Calculated properties

Compound & Symmetry & Case & Method & Remark & Result \\
\hline
AuBiS2 & R-3m & - & r2SCAN+rVV10 & - & gold electric field gradient (Vzz) -48.3 ×10²¹ V/m²; asymmetry parameter of the electric field gradient at Au 0.00 \\
AsCrOSi & Pmc2_1 & - & HSE06 & - & calculated direct band gap 0.75 eV \\
zinc-blende BSb & - & - & revTPSS & - & calculated direct band gap 2.66 eV \\
Pd6TaV & P4/mmm & - & r2SCAN + SOC & - & orbital moment μL of V for spins parallel to the c axis 0.023 Bohr magnetons; m_orb(V) for M ∥ a 0.006 Bohr magnetons \\
CsO8PtS2 & P-1 & - & r2SCAN & - & lattice vibrational entropy at 50 K 42 J/(mol K); lattice vibrational entropy at 100 K 98 J/(mol K); lattice vibrational entropy at 200 K 188 J/(mol K); lattice vibrational entropy at 298 K 260 J/(mol K); lattice vibrational entropy at 600 K 422 J/(mol K); lattice vibrational entropy at 1000 K 562 J/(mol K) \\
CuNiInF6 & P-31c & - & r2SCAN & - & asymptotic Curie temperature 23 K \\
Ba4Nb2O9 & P6_3/m & O_i, in the growth that favours it most & r2SCAN with HSE06 band edges & further charges may be stable & charge-state 0 formation energy (EF at the VB maximum) 1.32 eV \\
ordered AgInTe0.5S1.5 & C2 & - & GW (G0W0 from r2SCAN) & - & calculated direct band gap 1.52 eV; calculated band gap with SOC 1.50 eV; calculated direct band gap with SOC 1.50 eV \\
Fe3In2S2 & R-3m & - & r2SCAN + SOC & - & orbital moment μL of Fe for spins parallel to the c axis 0.073 Bohr magnetons; m_orb(Fe) for M ∥ a 0.060 Bohr magnetons \\
CoCr2Ir & Pmm2 & - & r2SCAN & - & magnitude of CQ(Ir) 185 MHz; position of the highest-frequency peak in the iridium NQR spectrum 104 MHz \\
TaSi2 (11−21) (C40 type)–Zn (0001) interface & - & - & r2SCAN+rVV10 & - & min(W_sep, 2γ_metal) 1.42 J m-2 \\
perovskite CaS3Zr & - & - & r2SCAN + SOC & - & undoped thermopower at 900 K with ∇T along b 98 uV/K \\
AgBiF4 & P4/mmm & Zr_Bi, in the growth that favours it most & r2SCAN with HSE06 band edges & further charges may be stable & E_form (EF at midgap) 1.03 eV \\
CoO12Rb2Te3 & R-3m & - & r2SCAN & - & mean Bader charge on rubidium atoms 0.91 e; mean Bader charge on cobalt atoms 1.76 e; mean Bader charge on tellurium atoms 3.46 e; mean Bader charge on oxygen atoms -1.16 e \\
Fe5Ni2 & I4/mmm & - & r2SCAN + SOC & - & magnetic anisotropy energy density -0.14 MJ/m³; magnetocrystalline anisotropy (MCA) -0.0099 meV per magnetic atom \\
AlBa2BiS5 & Cmc2_1 & - & r2SCAN & signs depend on the cell's orientation & second-harmonic generation coefficient d31 0.62 pm/V \\
AuCa2Cu & P2_1/m & - & r2SCAN & - & magnitude of CQ(Au) 200 MHz; position of the highest-frequency peak in the gold NQR spectrum 108 MHz \\
K3O8Ta & I-42m & negative charge carriers (e⁻) & HSE06 + SOC & - & Seebeck coefficient at 300 K and a carrier concentration of 1e+18 cm⁻³ -590 uV/K; Seebeck coefficient at 300 K and a carrier concentration of 1e+19 cm⁻³ -393 uV/K; Seebeck coefficient at 300 K and a carrier concentration of 1e+20 cm⁻³ -206 uV/K; Seebeck coefficient at 300 K and a carrier concentration of 1e+21 cm⁻³ -90 uV/K \\
Co7V & P-6m2 & - & r2SCAN & - & Pugh's ratio B/G 2.13 \\
TiHg2Cd & P4/mmm & - & r2SCAN + SOC & - & orbital moment μL of Ti for spins parallel to the c axis -0.088 Bohr magnetons; orbital moment μL of Hg for spins parallel to the c axis 0.010 Bohr magnetons; Ti orbital moment for magnetization along [110] -0.120 Bohr magnetons; Hg orbital moment for magnetization along [110] 0.007 Bohr magnetons \\
As4Fe & C2/m & - & HSE06 + SOC & - & undoped σ/τ along the least conducting axis at 300 K 2e-06 ×10¹⁸ per Ω m s; undoped σ/τ along the least conducting axis at 600 K 0.0037 ×10¹⁸ per Ω m s; undoped σ/τ along the least conducting axis at 900 K 0.060 ×10¹⁸ per Ω m s \\
IrNi2Zr & Pmmn & - & r2SCAN & - & iridium electric field gradient (Vzz) -16.0 ×10²¹ V/m²; asymmetry parameter of the electric field gradient at Ir 0.61; magnitude of CQ(Ir) 316 MHz; position of the highest-frequency peak in the iridium NQR spectrum 168 MHz \\
Hg2O6Rb2Te & C2/m & - & r2SCAN & - & mercury electric field gradient (Vzz) 31.8 ×10²¹ V/m²; asymmetry parameter of the electric field gradient at Hg 0.40 \\
AsCuO5Ru & P-1 & - & r2SCAN & - & electron DOS mass mde 2.2 m_e; CB effective density of states at 300 K 8.3e+19 cm^-3; splitting between the lowest CB and the next like-spin CB 0.42 eV; mh* 4.0 m_e; valence band DOS mass 8.9 m_e; valence-band effective DOS at 300 K 6.7e+20 cm^-3 \\
CaCoGe2Pt & I-4m2 & - & r2SCAN & - & magnitude of CQ(Co) 10.9 MHz; position of the highest-frequency peak in the cobalt NQR spectrum 2.34 MHz; platinum electric field gradient (Vzz) 4.62 ×10²¹ V/m²; asymmetry parameter of the electric field gradient at Pt 0.00; asymmetry parameter of the electric field gradient at Ge 0.00 \\
Al4Au3IrY2 & P-4m2 & Mössbauer hyperfine parameters of 193Ir & r2SCAN & - & Mössbauer quadrupole splitting of iridium -2.47 mm/s; iridium electric field gradient (Vzz) -16.0 ×10²¹ V/m²; asymmetry parameter of the electric field gradient at Ir 0.00 \\
HfPtGa5 & P4/mmm & - & r2SCAN & - & platinum electric field gradient (Vzz) 3.67 ×10²¹ V/m²; asymmetry parameter of the electric field gradient at Pt 0.00 \\
ZrVGe & I4/mmm & neutral Zr vacancy, Zr-rich & r2SCAN & ends as V on Zr's site beside a vacancy of V & E_form 4.0 eV \\
Mg3Pd2PtIn3 & P-62m & - & r2SCAN & - & platinum electric field gradient (Vzz) 17.3 ×10²¹ V/m²; asymmetry parameter of the electric field gradient at Pt 0.00 \\
AgGaS3Zn & Cm & - & r2SCAN & - & root-mean-square displacement of gallium atoms along a at 298 K 0.098 Å; root-mean-square displacement of gallium atoms along b at 298 K 0.099 Å; √⟨u_c²⟩ of Ga at 298 K 0.103 Å; root-mean-square displacement of sulfur atoms along a at 298 K 0.102 Å; root-mean-square displacement of sulfur atoms along b at 298 K 0.108 Å; √⟨u_c²⟩ of S at 298 K 0.104 Å \\
KBiHg2F8 & Pmmm & - & r2SCAN & - & mercury electric field gradient (Vzz) 4.76 ×10²¹ V/m²; asymmetry parameter of the electric field gradient at Hg 0.97; magnitude of CQ(Hg) 44.6 MHz; position of the highest-frequency peak in the mercury NQR spectrum 25.5 MHz \\
Ca2Fe2Ni15 & R-3m & - & r2SCAN + SOC & - & orbital moment μL of Ca for spins parallel to the c axis -0.002 Bohr magnetons; orbital moment μL of Fe for spins parallel to the c axis 0.049 Bohr magnetons; m_orb(Ca) for M ∥ a -0.001 Bohr magnetons; m_orb(Fe) for M ∥ a 0.057 Bohr magnetons \\